DFT results

* Se3SiTl2 [P-1]: r2SCAN+rVV10 ΔEf -0.55 eV atom⁻¹